cubic sodium chlorate was studied in DFT-r2SCAN, where its phonon cut-off frequency ν_max equals 1037 cm-1, its highest LO phonon frequency at Γ equals 1037 cm-1, its phonon band centre equals 384 cm-1, its Debye temp. (from avg. phonon frequency) equals 737 K, its largest gap in the phonon spectrum equals 313 cm-1 and its ZPVE equals 71.5 meV per atom. Experimentally, NaClO3 (P213) has a Debye temperature of 237 K (from elastic constants, ClO3 counted as one unit).
Within DFT-r2SCAN, NaPO3NH3 (monosodium phosphoramidate) (P63, no. 173) is found to have a phonon cut-off frequency ν_max of 3127 cm-1, a highest LO phonon frequency at Γ of 3127 cm-1, a phonon band centre of 911 cm-1, a Debye temp. (from avg. phonon frequency) of 1748 K, a largest gap in the phonon spectrum of 1361 cm-1 and a ZPVE of 169.5 meV per atom.
Within DFT-r2SCAN, parsonsite (Pb2UO10P2) is found to have a phonon cut-off frequency ν_max of 1129 cm-1, a highest LO phonon frequency at Γ of 1129 cm-1, a phonon band centre of 413 cm-1, a Debye temp. (from avg. phonon frequency) of 793 K, a largest gap in the phonon spectrum of 174 cm-1 and a ZPVE of 76.9 meV per atom.
Pd3Ta2S8 (Pbam, no. 55) was studied in DFT-r2SCAN, where its phonon cut-off frequency ν_max equals 396 cm-1, its phonon band centre equals 237 cm-1, its Debye temp. (from avg. phonon frequency) equals 455 K, its largest gap in the phonon spectrum equals 38 cm-1, its ZPVE equals 44.1 meV per atom and its c_v at 298 K equals 0.305 J/(g K).
Ru2Ba6ON6 (R-3, no. 148) was studied in DFT-r2SCAN, where its phonon cut-off frequency ν_max equals 764 cm-1, its phonon band centre equals 213 cm-1, its Debye temp. (from avg. phonon frequency) equals 408 K, its largest gap in the phonon spectrum equals 268 cm-1, its ZPVE equals 39.6 meV per atom and its c_v at 298 K equals 0.295 J/(g K).
Within DFT-r2SCAN, Sr2MgPtO6 (R-3) (remark: may be too low, without LO-TO splitting) is found to have a phonon cut-off frequency ν_max of 740 cm-1.
Within DFT-r2SCAN, Heusler SnTiFe2 (Fm-3m, no. 225) is found to have a phonon cut-off frequency ν_max of 263 cm-1, a phonon band centre of 191 cm-1, a Debye temp. (from avg. phonon frequency) of 366 K, a largest gap in the phonon spectrum of 0 cm-1, a ZPVE of 35.5 meV per atom and a c_v at 298 K of 0.333 J/(g K).
Within DFT-r2SCAN, Fe2BaOS2 (Pmmn, no. 59) is found to have a phonon cut-off frequency ν_max of 657 cm-1, a phonon band centre of 218 cm-1, a Debye temp. (from avg. phonon frequency) of 418 K, a largest gap in the phonon spectrum of 141 cm-1, a ZPVE of 40.5 meV per atom and a c_v at 298 K of 0.406 J/(g K).
half-Heusler PtGdSb was studied in DFT-r2SCAN (remark: may be too low, without LO-TO splitting), where its phonon cut-off frequency ν_max equals 171 cm-1.
BaMg3C4O12 (R32, no. 155) was studied in DFT-r2SCAN, where its phonon cut-off frequency ν_max equals 1631 cm-1, its highest LO phonon frequency at Γ equals 1631 cm-1, its phonon band centre equals 566 cm-1, its Debye temp. (from avg. phonon frequency) equals 1087 K, its largest gap in the phonon spectrum equals 254 cm-1 and its ZPVE equals 105.3 meV per atom.
Within DFT-r2SCAN, Hf2CP (P63/mmc, no. 194) is found to have a phonon cut-off frequency ν_max of 568 cm-1, a phonon band centre of 277 cm-1, a Debye temp. (from avg. phonon frequency) of 532 K, a largest gap in the phonon spectrum of 119 cm-1, a ZPVE of 51.5 meV per atom and a c_v at 298 K of 0.209 J/(g K).
Within r2SCAN+rVV10, SnP2Se3S3 (R3) is found to have a phonon cut-off frequency ν_max of 571 cm-1, a highest LO phonon frequency at Γ of 558 cm-1, a phonon band centre of 225 cm-1, a Debye temp. (from avg. phonon frequency) of 432 K, a largest gap in the phonon spectrum of 68 cm-1 and a ZPVE of 41.9 meV per atom.
Bi2Ca2Sr (P-3m1, no. 164) was studied in r2SCAN+rVV10, where its phonon cut-off frequency ν_max equals 211 cm-1, its highest LO phonon frequency at Γ equals 188 cm-1, its phonon band centre equals 109 cm-1, its Debye temp. (from avg. phonon frequency) equals 210 K, its largest gap in the phonon spectrum equals 13 cm-1 and its ZPVE equals 20.3 meV per atom.
3R-molybdenum diselenide was studied in r2SCAN+rVV10, where its phonon cut-off frequency ν_max equals 355 cm-1, its highest LO phonon frequency at Γ equals 354 cm-1, its phonon band centre equals 204 cm-1, its Debye temp. (from avg. phonon frequency) equals 392 K, its largest gap in the phonon spectrum equals 29 cm-1 and its ZPVE equals 38.0 meV per atom.
Within r2SCAN+rVV10, Mg3K2Cl8 (C2/m, no. 12) is found to have a phonon cut-off frequency ν_max of 380 cm-1, a highest LO phonon frequency at Γ of 380 cm-1, a phonon band centre of 174 cm-1, a Debye temp. (from avg. phonon frequency) of 334 K, a largest gap in the phonon spectrum of 0 cm-1 and a ZPVE of 32.4 meV per atom.
CaZnOS (calcium zinc oxysulfide) (Pnma, no. 62) was studied in DFT-r2SCAN, where its phonon cut-off frequency ν_max equals 613 cm-1, its highest LO phonon frequency at Γ equals 613 cm-1, its phonon band centre equals 254 cm-1, its Debye temp. (from avg. phonon frequency) equals 487 K, its largest gap in the phonon spectrum equals 70 cm-1 and its ZPVE equals 47.2 meV per atom.
C8H8Br2CoN4 (I4122, no. 98) was studied in r2SCAN+rVV10, where its phonon cut-off frequency ν_max equals 3220 cm-1, its phonon band centre equals 1026 cm-1, its Debye temp. (from avg. phonon frequency) equals 1968 K, its largest gap in the phonon spectrum equals 1566 cm-1, its ZPVE equals 190.8 meV per atom and its c_v at 298 K equals 0.640 J/(g K).
C8H4KNO2 (potassium phthalimide) (P21/c, no. 14) was studied in r2SCAN+rVV10, where its phonon cut-off frequency ν_max equals 3180 cm-1, its phonon band centre equals 964 cm-1, its Debye temp. (from avg. phonon frequency) equals 1849 K, its largest gap in the phonon spectrum equals 1425 cm-1, its ZPVE equals 179.2 meV per atom and its c_v at 298 K equals 0.915 J/(g K).
Within r2SCAN+U, MgV2O10P2 (P21/c, no. 14) is found to have a phonon cut-off frequency ν_max of 1204 cm-1, a highest LO phonon frequency at Γ of 1204 cm-1, a phonon band centre of 494 cm-1, a Debye temp. (from avg. phonon frequency) of 948 K, a largest gap in the phonon spectrum of 149 cm-1 and a ZPVE of 91.9 meV per atom.
ordered Ba0.75Ca0.25Se (Cmmm, no. 65) was studied in r2SCAN+rVV10, where its phonon cut-off frequency ν_max equals 205 cm-1, its highest LO phonon frequency at Γ equals 205 cm-1, its phonon band centre equals 108 cm-1, its Debye temp. (from avg. phonon frequency) equals 206 K, its largest gap in the phonon spectrum equals 0 cm-1 and its ZPVE equals 20.0 meV per atom.
ZrO2 (zirconium dioxide) (P42/nmc, no. 137) was studied in DFT-r2SCAN, where its phonon cut-off frequency ν_max equals 745 cm-1, its highest LO phonon frequency at Γ equals 745 cm-1, its phonon band centre equals 367 cm-1, its Debye temp. (from avg. phonon frequency) equals 704 K, its largest gap in the phonon spectrum equals 0 cm-1 and its ZPVE equals 68.2 meV per atom. Experiment gives ZrO2 (fluorite, Fm-3m) a zone-centre LO phonon of 680 cm⁻¹.
ScOF (scandium oxyfluoride) (P21/c, no. 14) was studied in DFT-r2SCAN, where its phonon cut-off frequency ν_max equals 794 cm-1, its highest LO phonon frequency at Γ equals 794 cm-1, its phonon band centre equals 335 cm-1, its Debye temp. (from avg. phonon frequency) equals 643 K, its largest gap in the phonon spectrum equals 0 cm-1 and its ZPVE equals 62.3 meV per atom.
Bi2DyO4Br (P4/mmm, no. 123) was studied in DFT-r2SCAN, where its phonon cut-off frequency ν_max equals 583 cm-1, its phonon band centre equals 252 cm-1, its Debye temp. (from avg. phonon frequency) equals 483 K, its largest gap in the phonon spectrum equals 0 cm-1, its ZPVE equals 46.9 meV per atom and its c_v at 298 K equals 0.236 J/(g K).
Within DFT-r2SCAN, ordered Hf0.25Ti0.75N (Pm-3m, no. 221) is found to have a phonon cut-off frequency ν_max of 729 cm-1, a phonon band centre of 364 cm-1, a Debye temp. (from avg. phonon frequency) of 697 K, a largest gap in the phonon spectrum of 160 cm-1, a ZPVE of 67.6 meV per atom and a c_v at 298 K of 0.402 J/(g K).
Within r2SCAN+U, Co2TeO6 (P42/mnm) is found to have a phonon cut-off frequency ν_max of 814 cm-1, a phonon band centre of 456 cm-1, a Debye temp. (from avg. phonon frequency) of 875 K, a largest gap in the phonon spectrum of 131 cm-1, a ZPVE of 84.9 meV per atom and a c_v at 298 K of 0.441 J/(g K).
Sr11In7 (Fm-3m) was studied in DFT-r2SCAN, where its phonon cut-off frequency ν_max equals 167 cm-1, its phonon band centre equals 80 cm-1, its Debye temp. (from avg. phonon frequency) equals 154 K, its largest gap in the phonon spectrum equals 21 cm-1, its ZPVE equals 15.0 meV per atom and its c_v at 298 K equals 0.250 J/(g K).
GaGeSb (P-3m1) was studied in r2SCAN+rVV10 (remark: may be too low, without LO-TO splitting), where its phonon cut-off frequency ν_max equals 256 cm-1.
CdZn3Te4 (P-43m) was studied in r2SCAN+rVV10, where its phonon cut-off frequency ν_max equals 198 cm-1, its highest LO phonon frequency at Γ equals 198 cm-1, its phonon band centre equals 121 cm-1, its Debye temp. (from avg. phonon frequency) equals 232 K, its largest gap in the phonon spectrum equals 0 cm-1 and its ZPVE equals 22.5 meV per atom.
Hf2TiNi2Pd2As4 (Pm) was studied in DFT-r2SCAN (remark: may be too low, without LO-TO splitting), where its phonon cut-off frequency ν_max equals 302 cm-1.
scheelite-type BiLiF4 was studied in DFT-r2SCAN, where its phonon cut-off frequency ν_max equals 551 cm-1, its highest LO phonon frequency at Γ equals 551 cm-1, its phonon band centre equals 245 cm-1, its Debye temp. (from avg. phonon frequency) equals 470 K, its largest gap in the phonon spectrum equals 0 cm-1 and its ZPVE equals 45.5 meV per atom.
Within DFT-r2SCAN, Cs2CO3 (caesium carbonate) (P21/c, no. 14) is found to have a phonon cut-off frequency ν_max of 1464 cm-1, a highest LO phonon frequency at Γ of 1464 cm-1, a phonon band centre of 401 cm-1, a Debye temp. (from avg. phonon frequency) of 769 K, a largest gap in the phonon spectrum of 469 cm-1 and a ZPVE of 74.6 meV per atom.
FeIn2S4 (iron thioindate) (I-42m, no. 121) was studied in r2SCAN+rVV10, where its phonon cut-off frequency ν_max equals 347 cm-1, its highest LO phonon frequency at Γ equals 347 cm-1, its phonon band centre equals 202 cm-1, its Debye temp. (from avg. phonon frequency) equals 388 K, its largest gap in the phonon spectrum equals 50 cm-1 and its ZPVE equals 37.6 meV per atom.